Calculated properties

According to DFT (r2SCAN), rhombohedral ZnInGaO4 (space group R3m, No. 160) has a hole self-trapping energy of 0.23 eV and a STH level depth of 0.96 eV.
According to r2SCANh, YAgBi22Al8O48 (space group P1) has a calculated band gap of 1.84 eV.
According to r2SCAN+rVV10, a neutral Mn vacancy in Mg2MnN2 (space group C2/m) has a M_tot(with vacancy) − M_tot(pristine) of 3 μB.
According to DFT (r2SCAN), W2Ir2C (space group P63/mmc) has a shear modulus of elasticity of 183 GPa and a Young's modulus of 467 GPa.
At the r2SCAN+rVV10 level, the (0001) facet of rhombohedral Hf8Tl2C7 (space group R-3m, No. 166) shows a surface energy σ of 0.70 J/m².
According to DFT (r2SCAN), tetragonal ZrIn2 (space group I41/amd, No. 141) has a net magnetic moment μ of 0.00 μB per atom.
According to DFT (r2SCAN), trigonal CaMg2Zr3N6 (space group P-3m1, No. 164) has an Eb (hydrogenic donor) of 2.7 meV, a donor Bohr radius of 51.8 angstrom and a static relative permittivity εr screening a point charge of 51.1.
At the DFT (r2SCAN) level, cubic Sc2Os (space group Fd-3m, No. 227) shows a mean atomic volume of 19.2 A^3/atom.